Q: What does DFT (r2SCAN) give for NdIr₃B₂ (P6/mmm) (remark: 4f moments left out)?
A: The net spin moment is 0.00 μB per atom.

Task: estimate the RPBE result for the (121) surface of Zr3Cu4Si4 (Immm).
Answer: E_ads(H) from RPBE -0.32 eV

Task: estimate the DFT (r2SCAN) result for trisodium vanadate (Pnma).
Answer: atomic volume 12.3 Å³ per atom

As measured, ZnF2 (P42/mnm) has a density of 4.95 g/cm³ (298 K) and a cohesive energy of 3.63 eV per atom (heats of formation).
Q: What does DFT (r2SCAN) give for zinc difluoride (I4̄2d)?
A: The density ρ is 2.44 g/cm3, the energy relative to competing phases is 198 meV/atom and the E_coh is 3.47 eV per atom.